Q: What does DFT (r2SCAN) give for As1 Cu1 Pt1 S2 (Cmc21)?
A: The bulk modulus is 119 GPa.

Task: estimate the r2SCAN+rVV10 result for antiperovskite La3InO (Pm-3m).
Answer: bulk modulus 73 GPa

Q: What does DFT (r2SCAN) give for C3 N2 Zr8 (C2/m)?
A: The bulk modulus is 161 GPa.

Q: What does DFT (r2SCAN) give for Rh5 Zr3 (Cmcm)?
A: The bulk modulus is 196 GPa.